First-principles data

When a near-interface O vacancy complexed with 2 F atoms at o-HfO<sub>2</sub>(100)/a-SiO<sub>2</sub> (in o-HfO<sub>2</sub>, 0.7 Å away from interface 1) is calculated with TASK (remark: one site in one model; one charge is only metastable; includes a wider rearrangement of the stack; the same calculation in HSE06 missed its lab check), the E<sub>t</sub> − E<sub>V</sub> (0/-1, o-HfO<sub>2</sub>) is 6.48 eV.
When the gas-phase dissociative ionization e⁻ + S(NMe2)2 → S(NMe2) + NMe2⁺ (rearranged) + 2 e⁻ is calculated with B2GP-PLYP-D3(BJ)//ωB97X-D3(BJ) (remark: not checked against measurements), the thermodynamic energy threshold E<sub>thr</sub> at 0 K is 7.73 eV.